Simulation summary

Pt$_{4}$Sn (Imma, orthorhombic), (001) surface plane, film thickness 14.7 Å
functional: r2SCAN
surface energy γ: 1.75 J/m^2